Computed values

According to DFT (PBE), an atomically thin sheet of W2Mo2Te3Se5 (remark: doubtful: it includes the strain energy of another functional's geometry) has a mixing energy relative to isostructural WMoTe4 and WMoSe4 sheets of -26.35 meV atom⁻¹.